Simulation summary

Compound; System; Functional; Remark; Result
bare Cu(111); "reaction Ru(PhEt)(Et-chd) → Ru(PhEt)* + Et-chd* (Ru(PhEt)(Et-chd) = (1-ethyl-1,4-cyclohexadiene)(ethylbenzene)ruthenium) at a full inhibitor layer of 3-hexyne (bound by hexyne → C6H9* + ½ H2; 2.7 per nm²), 1.48 nm² cell, gas at 10 Pa"; transition-state theory on optB88-vdW//r2SCAN+rVV10; "not checked against measurements; a surface atom is drawn up, over an unknown barrier; from a constrained structure, not a true saddle; the final products' energy is unknown; with estimated vibrations"; "log10 of the site-normalised net rate (s⁻¹) at 150 °C, parallel reactions not considered -30.3; log10 of the site-normalised net rate (s⁻¹) at 250 °C, parallel reactions not considered -24.4; log10 of the site-normalised net rate (s⁻¹) at 350 °C, parallel reactions not considered -20.4"
clean c-TaN(100), distorted; "reaction [C4H12NSi]* + Hf(NMe2)4 → NMe2* + [C4H12NSi]Hf(NMe2)3* (Hf(NMe2)4 = tetrakis(dimethylamido)hafnium) at a full inhibitor layer of bis(dimethylamino)dimethylsilane (bound by SiMe2(NMe2)2 → SiC4H12N* + C2H6N*; 1.3 per nm²), 1.54 nm² of surface per supercell"; rev-vdW-DF2//r2SCAN+rVV10; "not checked against measurements; from a constrained structure, not a true saddle; its electronic state is in doubt; the ideal slab's distortion is peculiar to this cell"; "ΔE‡ relative to the separated reactants 2.68 eV; E_a from the adsorbed state 3.41 eV"
bare Ru(0001); "reaction [C4H9S]* + Al(iBu)3 → iBu* + [C4H9S]Al(iBu)2 (Al(iBu)3 = triisobutylaluminium) at a full inhibitor layer of butanethiol (bound by BuSH → C4H9S* + ½ H2; 5.7 per nm²), less one molecule per cell,, 1.57 nm² cell, gas at 10 Pa"; transition-state theory on optB88-vdW//r2SCAN+rVV10; "not checked against measurements; a higher saddle may lie on the way; an inhibitor lifts off the surface, over an unknown barrier; an unconfirmed saddle; with estimated vibrations"; log10 of the forward rate constant from the adsorbed state (s⁻¹) at 250 °C -5.9
bare W(110); "reaction Hf(NMe2)4 → C8H23HfN4* + H* (by C-H scission; Hf(NMe2)4 = tetrakis(dimethylamido)hafnium) at a full inhibitor layer of diethyl disulfide (bound by Et2S2 → 2 C2H5S*; 2.7 per nm²), less one molecule per cell,, 1.48 nm² cell, gas at 10 Pa"; transition-state theory on optB88-vdW//r2SCAN+rVV10; "not checked against measurements; an unconfirmed saddle; assumes that the H is carried off; with estimated vibrations"; "log10 of the site-normalised net rate (s⁻¹) at 150 °C, parallel reactions not considered -1.2; log10 of the site-normalised net rate (s⁻¹) at 250 °C, parallel reactions not considered -2.2; log10 of the site-normalised net rate (s⁻¹) at 350 °C, parallel reactions not considered -2.9"
wurtzite CoO(0001) with 5.7 bridging OH per nm² (a model of cobalt's native oxide), carrying the product of MoO2Cl2 → MoO2Cl* + Cl*; reaction MoO2Cl* + H2 → MoHO2* + HCl, 1.40 nm² of surface per supercell; r2SCAN+rVV10; not checked against measurements; "E_a from the adsorbed state 1.34 eV; ΔE‡ relative to the separated reactants 1.20 eV; reaction energy with the products still adsorbed, referenced to the separated reactants 1.09 eV; ΔE_r for non-interacting reactants going to non-interacting products 1.33 eV; reaction energy for desorption of the gaseous product 0.23 eV"
amorphous MoO3 with 4.1 OH per nm² (a model of molybdenum's native oxide), carrying the product of Ru(chd)(CO)3 → Ru(chd)(CO)2* + CO; reaction Ru(chd)(CO)2* + H2 → Ru(chd)(CO)2(H2) (which leaves the surface), 1.46 nm² supercell, gas pressure 10 Pa; transition-state theory on HSE06-D3(BJ)//r2SCAN+rVV10; "not checked against measurements; its electronic state is in doubt; one patch of a glass that a learned potential made; the precursor's own reaction is doubtful"; "Arrhenius activation energy of the gaseous product's desorption step, 250 °C 1.23 eV; log10 of the first-order rate constant for desorption of the gaseous product in s⁻¹ at 250 °C 4.8"
amorphous Si3N4 with 4.3 NH2 and 4.3 NH per nm²; "bis(ethylcyclopentadienyl)ruthenium adsorbed on a full inhibitor layer of 1,2-ethanedithiol (bound by ethanedithiol + NH2* → C2H5S2* + NH3; 3.4 per nm²), 1.16 nm² cell"; r2SCAN+rVV10; "crowded by its periodic images; one patch of a glass that a learned potential made; the reference layer relaxed to a lower form; the slab has a lower form"; "d_min(H_molecule–S_inhibitor) 2.77 Å; vertical distance of the precursor's Ru above the undisturbed layer's highest heavy atom 3.0 Å; net Bader charge of the adsorbed molecule -0.01 e"
amorphous TiO2 surface bearing 4.1 OH groups per nm²; "TiCl4 adsorbed on a full inhibitor layer of (dimethylamino)trimethylsilane (bound by SiMe3(NMe2) + H* → SiC3H9* + C2H7N; 3.4 per nm²), less one molecule per cell,, 1.46 nm² of surface per supercell"; transition-state theory on r2SCAN+rVV10; "not checked against measurements; it binds more strongly between the inhibitors; one patch of a glass that a learned potential made; rates may be too high at low temperature; with estimated vibrations"; "Arrhenius activation energy of molecular desorption at 250 °C 1.11 eV; log10(A_des / s⁻¹) for molecular desorption at 250 °C 18.1; lg(k_des/s⁻¹), molecular desorption, T = 150 °C 4.8; lg(k_des/s⁻¹), molecular desorption, T = 250 °C 7.4; lg(k_des/s⁻¹), molecular desorption, T = 350 °C 9.1"
hydroxylated wurtzite ZnO(0001), with 5.6 bridging OH per nm²; "reaction [C4H9S]* + HfCl4 → Cl* + [C4H9S]HfCl3* at a full inhibitor layer of butanethiol (bound by BuSH + OH* → C4H9S* + H2O; 5.5 per nm²), 1.44 nm² cell"; HSE06-D3(BJ)//r2SCAN+rVV10; "not checked against measurements; the polar slab has an unscreened field; the top may be a constrained point on the way into the layer; the top of the way in, as none of the reaction's own was located"; ΔE‡ relative to the separated reactants 1.72 eV
amorphous SiO2 surface bearing 4.1 OH groups per nm²; "reaction O-H* + Ru(tmm)(CO)3 → O-Ru(CO)3(tmm·H)* (Ru(tmm)(CO)3 = tricarbonyl(trimethylenemethane)ruthenium) at a full inhibitor layer of (dimethylamino)dimethyl(octyl)silane (bound by SiMe2(nOct)(NMe2) + H* → SiC10H23* + C2H7N; 2.8 per nm²), less one molecule per cell,, 1.45 nm² supercell, gas pressure 10 Pa"; transition-state theory on rev-vdW-DF2//r2SCAN+rVV10; "not checked against measurements; one patch of a glass that a learned potential made; the reference layer relaxed to a lower form; the slab has a lower form; with estimated vibrations"; "Arrhenius activation energy of the reaction from the adsorbed state at 250 °C 1.61 eV; log10 of the forward rate constant from the adsorbed state (s⁻¹) at 250 °C -3.6; log10 k_r (reverse reaction, k_r in s⁻¹) at 250 °C 0.7; log10(r_fwd / s⁻¹) per site at 250 °C, reverse reaction neglected -12.0"
clean (110) surface of molybdenum in comparison with amorphous Ta2O5 bearing 4.7 OH per square nanometer; initial uptake of dicarbonyl(methylcyclopentadienyl)(nitrosyl)molybdenum with no inhibitor, at 10 Pa precursor; transition-state theory on optB88-vdW//r2SCAN+rVV10 (no better than guessing on published processes); "r2SCAN+rVV10 missed its lab check on sticking probabilities; first steps on ideal surfaces, not a film's selectivity; one patch of a glass that a learned potential made; the limits are for a further step that takes 1 s or no time; the slab has a lower form; this approach missed its lab check on selectivity; uptake on Mo(110) may be too high; uptake on Ta2O5 may be too high"; "lower bound on log10(r_uptake on Mo(110) / r_uptake on Ta2O5) at 150 °C 0.0; upper bound for the uptake rate on Mo(110) relative to that on Ta2O5, as log10, at 150 °C 2.0"
clean Co(0001); "reaction Ru(EtCp)(dmpd) → C14H19Ru* + H* (by C-H scission; Ru(EtCp)(dmpd) = (2,4-dimethylpentadienyl)(ethylcyclopentadienyl)ruthenium), 0.84 nm² of surface per supercell"; r2SCAN+rVV10; not checked against measurements; energy of the adsorbed products relative to the separated reactants, with surface annealing -2.20 eV
Si(110), with one H on each top Si atom; reaction Si-H* + RuO4 → Si-(RuO4·H)*, 1.25 nm² cell; r2SCAN+rVV10; "this method missed its lab check on barriers; a lower path may exist; a lower, reacted state exists; an electron probably moves on adsorption"; E_a from the adsorbed state 0.17 eV
amorphous Al2O3 with 7.2 OH per nm²; "reaction O-[C5H10F3Si]* + MoO2Cl2 → O-MoOCl2(O[C5H10F3Si])* at a full inhibitor layer of (dimethylamino)dimethyl(3,3,3-trifluoropropyl)silane (bound by SiMe2(C2H4CF3)(NMe2) + H* → SiC5H10F3* + C2H7N; 1.8 per nm²), 1.11 nm² cell, gas at 10 Pa"; transition-state theory on r2SCAN+rVV10; "not checked against measurements; one patch of a glass that a learned potential made; the product can fall back, so it assumes a further step that takes 1 s; the slab has a lower form; with estimated vibrations"; "log10 of the site-normalised net rate (s⁻¹) at 250 °C, parallel reactions not considered -8.2; log10 of the site-normalised net rate (s⁻¹) at 400 °C, parallel reactions not considered -9.7; log10 of the site-normalised net rate (s⁻¹) at 550 °C, parallel reactions not considered -10.7"
TiN(100) (clean surface); "reaction [C6H5O3P]H* + Ru(EtCp)2 → [C6H5O3P]Ru(EtCp)* + EtCpH (Ru(EtCp)2 = bis(ethylcyclopentadienyl)ruthenium) at a full inhibitor layer of phenylphosphonic acid (bound by PhPO3H2 → PC6H6O3* + ½ H2; 4.5 per nm²), less one molecule per cell,, 1.78 nm² supercell, gas pressure 10 Pa"; transition-state theory on rev-vdW-DF2//r2SCAN+rVV10; "not checked against measurements; a higher saddle may lie on the way; no saddle was found; the products lie above the transition state; with estimated vibrations"; "log10 of the site-normalised net rate (s⁻¹) at 150 °C, parallel reactions not considered -27.2; log10 of the site-normalised net rate (s⁻¹) at 250 °C, parallel reactions not considered -21.6; log10 of the site-normalised net rate (s⁻¹) at 350 °C, parallel reactions not considered -18.1"
amorphous HfO2 surface bearing 6.7 OH groups per nm²; "reaction O-H* + Hf(NMe2)4 → O-Hf(NMe2)3* + HNMe2 (Hf(NMe2)4 = tetrakis(dimethylamido)hafnium) at a full inhibitor layer of (dimethylamino)dimethyl(3,3,3-trifluoropropyl)silane (bound by SiMe2(C2H4CF3)(NMe2) + H* → SiC5H10F3* + C2H7N; 1.7 per nm²), 1.19 nm² of surface per supercell"; r2SCAN+rVV10; "not checked against measurements; a surface atom is drawn up, over an unknown barrier; one patch of a glass that a learned potential made; the top may be a constrained point on the way into the layer"; "ΔE‡ relative to the separated reactants 0.25 eV; change in transition-state energy due to the inhibitor (inhibited − uninhibited, most favorable site on each) 2.30 eV"